Crystal	Space group	System	Functional	Calculated energy gap [eV]
SnTi2(001) surface	I4/mmm	13.5 Å thick film	HSE	0.00